Simulation summary

crystal	symmetry	case	functional	lowest optical phonon at the zone centre (negative if imaginary) [cm⁻¹]
Hf₄CrAlN₂	No. 187	-	MACE-MPA-0 (machine-learned potential)	40.55
ScPt₅As	No. 123	-	HSE06	82.48
CeTi₂B₂	No. 139	-	MACE-MPA-0 (machine-learned potential)	86.95
C₂Cl₄N₃P	No. 63	pressurized to 2 GPa	r2SCAN+D3(BJ)	44.02
Cu₃Sn₂Sb	No. 123	-	PET-OMAD-S (machine-learned potential)	-29.53
VS2	-	sheet	PBEsol	251.2
Sc₄Pd₃	No. 166	-	HSE06	84.68
NiAg₂CuSn₂	No. 71	-	PET-OMat-S (machine-learned potential)	59.82